Calculated properties

Q: What does GGA-PBEsol give for trigonal Fe$_7$Ni$_2$ (P$\bar{3}$m1, #164) ((0001) in-plane biaxial strain of +3.6%)?
A: The density of states within about 0.2 eV of the Fermi level is 1.089 states/eV per atom, the spin polarisation near the Fermi level is -66.65 %, the largest spin moment on one atom is 2.665 μB, the magnetocrystalline anisotropy (positive for an easy axis) is -0.041 meV/atom, the magnetocrystalline anisotropy per volume (positive for an easy axis) is -0.560 MJ/m³ and the orbital moment of the most magnetic element is 0.050 μB.

Task: estimate the HSE result for rhombohedral Mn$_3$Cr$_3$Ge$_2$ (R32, #155).
Answer: density of states within about 0.2 eV of the Fermi level 0.661 states/eV per atom

Q: What does GGA-PBEsol give for Zr2HgAl (P4/mmm)?
A: The density of states within about 0.2 eV of the Fermi level is 0.723 states/eV per atom, the mean Fermi velocity is 4.000 10⁵ m/s, the shear modulus (Hill average) is 47.63 GPa, the Young's modulus (Hill average) is 125.3 GPa, the elastic constant C11 is 149.1 GPa and the elastic constant C12 is 93.10 GPa.

Task: estimate the HSE result for tetragonal Pd$_2$CuSn (P4/mmm, #123).
Answer: density of states within about 0.2 eV of the Fermi level 0.341 states/eV per atom, mean Fermi velocity 7.787 10⁵ m/s, shear modulus (Hill average) 48.97 GPa, Young's modulus (Hill average) 132.3 GPa, elastic constant C11 189.9 GPa and elastic constant C12 116.7 GPa

Task: estimate the r²SCAN result for Ti2W5 (Fmmm) (-1.5% biaxial strain in the (001) plane).
Answer: density of states within about 0.2 eV of the Fermi level 0.846 states/eV per atom, energy relative to the unstrained cell 11.11 meV/atom and mean in-plane stress, positive in tension -7.230 GPa

Task: estimate the MS-PBEl result for tetragonal TaPd (P4/nmm, #129) ([100] axis strained uniaxially by -1%).
Answer: density of states within about 0.2 eV of the Fermi level 0.506 states/eV per atom, mean Fermi velocity 4.765 10⁵ m/s, energy relative to the unstrained cell 0.650 meV/atom and uniaxial stress, positive in tension -1.133 GPa

Q: What does GGA-PBEsol give for hexagonal Cu$_2$SnSb (P$\bar{6}$m2, #187)?
A: The density of states within about 0.2 eV of the Fermi level is 0.382 states/eV per atom.

Q: What does TM give for trigonal RuCo$_6$Ag$_3$ (P3m1, #156)?
A: The density of states within about 0.2 eV of the Fermi level is 0.723 states/eV per atom, the spin polarisation near the Fermi level is -34.24 % and the largest spin moment on one atom is 1.785 μB.

Task: estimate the r²SCAN result for tetragonal Co$_4$Ru$_5$ (I4/mmm, #139) ([110] axis strained uniaxially by -1%).
Answer: density of states within about 0.2 eV of the Fermi level 1.159 states/eV per atom, energy relative to the unstrained cell 1.356 meV/atom and uniaxial stress, positive in tension -3.488 GPa

Task: estimate the HSE result for orthorhombic CrB.
Answer: density of states within about 0.2 eV of the Fermi level 0.414 states/eV per atom and mean Fermi velocity 4.893 10⁵ m/s

Q: What does LDA give for ZrNiAuSi2 (I-4m2) (on the lattice of ZrNiCuSi2)?
A: The density of states within about 0.2 eV of the Fermi level is 0.326 states/eV per atom.

Task: estimate the LDA result for orthorhombic Ru$_4$Co$_2$PtNi (Amm2, #38).
Answer: density of states within about 0.2 eV of the Fermi level 1.412 states/eV per atom, spin polarisation near the Fermi level 1.13 % and largest spin moment on one atom 1.105 μB

Task: estimate the r²SCAN result for tetragonal HfAg$_8$ (I4/mmm, #139).
Answer: density of states within about 0.2 eV of the Fermi level 0.531 states/eV per atom

Task: estimate the r²SCAN result for MgTi3Ru4 (R-3m) (+2% biaxial strain in the (0001) plane).
Answer: density of states within about 0.2 eV of the Fermi level 0.588 states/eV per atom, energy relative to the unstrained cell 10.05 meV/atom and mean in-plane stress, positive in tension 5.658 GPa

Q: What does SOGGA give for Cu2CoGeSe4 (I-42m) (remark: not the ground state)?
A: The density of states within about 0.2 eV of the Fermi level is 0.560 states/eV per atom, the spin polarisation near the Fermi level is -41.86 % and the largest spin moment on one atom is 1.729 μB.

Task: estimate the r²SCAN+rVV10 result for trigonal Zr$_6$CO$_2$ (P$\bar{3}$1m, #162).
Answer: density of states within about 0.2 eV of the Fermi level 0.778 states/eV per atom

Task: estimate the GGA-PBEsol result for cubic Mg$_2$Sc$_6$O (Fm$\bar{3}$m, #225).
Answer: density of states within about 0.2 eV of the Fermi level 1.073 states/eV per atom

Q: What does r²SCAN give for orthorhombic Sc$_4$CoCu$_3$ (Pmm2, #25)?
A: The density of states within about 0.2 eV of the Fermi level is 0.696 states/eV per atom.

Task: estimate the PBEsol+D3(BJ) result for Hg2Zn2S3Te (P4mm).
Answer: density of states within about 0.2 eV of the Fermi level 0.151 states/eV per atom

Q: What does TM give for La2CuIrAs2O2 (P-4m2) (-1.5% biaxial strain in the (001) plane)?
A: The density of states within about 0.2 eV of the Fermi level is 0.427 states/eV per atom.

Q: What does rev-vdW-DF2 give for cubic NbMn$_4$Co (F$\bar{4}$3m, #216)?
A: The density of states within about 0.2 eV of the Fermi level is 0.924 states/eV per atom, the spin polarisation near the Fermi level is 3.04 % and the largest spin moment on one atom is 0.234 μB.

Q: What does GGA-PBEsol give for tetragonal In$_2$VCl$_5$Br (I4mm, #107)?
A: The density of states within about 0.2 eV of the Fermi level is 0.572 states/eV per atom, the spin polarisation near the Fermi level is 99.50 % and the largest spin moment on one atom is 1.152 μB.

Q: What does LDA give for tetragonal InAuSn (I4/mmm, #139)?
A: The density of states within about 0.2 eV of the Fermi level is 0.435 states/eV per atom.

Task: estimate the r²SCAN result for orthorhombic Cu$_2$PbS$_2$Te (Imm2, #44) (pressurized to 1 GPa) (remark: doubtful: it relaxed to a cell whose proportions differ from the given one's by over 8%).
Answer: density of states within about 0.2 eV of the Fermi level 0.748 states/eV per atom

Task: estimate the LDA result for an isolated sheet of ordered SnSe$_{0.5}$Te$_{0.5}$ (keeping the Ge$_2$SeTe lattice).
Answer: density of states within about 0.2 eV of the Fermi level 0.085 states/eV per atom

Q: What does GGA-PBEsol give for Co2NiPd (P21/m)?
A: The density of states within about 0.2 eV of the Fermi level is 1.118 states/eV per atom, the spin polarisation near the Fermi level is -73.58 % and the largest spin moment on one atom is 1.797 μB.

Task: estimate the r²SCAN result for Fe3In2B2 (Cmmm).
Answer: density of states within about 0.2 eV of the Fermi level 0.415 states/eV per atom, spin polarisation near the Fermi level -23.97 % and largest spin moment on one atom 2.663 μB

Q: What does GGA-PBEsol give for cubic TiIrCuIn (F$\bar{4}$3m, #216) (+1.6% (111) biaxial strain, out-of-plane dimension fixed)?
A: The density of states within about 0.2 eV of the Fermi level is 0.869 states/eV per atom, the mean Fermi velocity is 2.806 10⁵ m/s, the energy relative to the unstrained cell is 9.021 meV/atom and the mean in-plane stress, positive in tension is 5.867 GPa.

Q: What does r²SCAN give for tetragonal Ag$_2$CuAl (P4/mmm, #123) (keeping the Ni$_2$CuAl lattice)?
A: The density of states within about 0.2 eV of the Fermi level is 0.231 states/eV per atom, the mean Fermi velocity is 12.36 10⁵ m/s, the shear modulus (Hill average) is 97.58 GPa, the Young's modulus (Hill average) is 273.2 GPa, the elastic constant C11 is 568.0 GPa and the elastic constant C12 is 371.6 GPa.

Q: What does HSE give for trigonal AgCo$_4$Ni$_3$ (P3m1, #156) (-2.25% (0001) biaxial strain, out-of-plane dimension fixed) (remark: doubtful: the run may have ended in a false, metastable or unconverged electronic or spin state)?
A: The density of states within about 0.2 eV of the Fermi level is 0.255 states/eV per atom, the spin polarisation near the Fermi level is -19.25 % and the largest spin moment on one atom is 2.121 μB.

Task: estimate the r²SCAN result for YFe2Al2 (I4/mmm).
Answer: density of states within about 0.2 eV of the Fermi level 0.748 states/eV per atom, spin polarisation near the Fermi level -24.37 %, shear modulus (Hill average) 41.59 GPa, Young's modulus (Hill average) 107.9 GPa, elastic constant C11 118.4 GPa and elastic constant C12 68.58 GPa

Q: What does AM05 give for trigonal WSn$_4$C$_5$ (P3m1, #156)?
A: The density of states within about 0.2 eV of the Fermi level is 0.228 states/eV per atom.